Calculations on TaReMoP3 in Cm with DFT-r2SCAN yield a calculated band gap of 0.00 eV. With HISS+SOC, we obtain for Hf4SiC2P in P-6m2 a calculated band gap of 0.00 eV.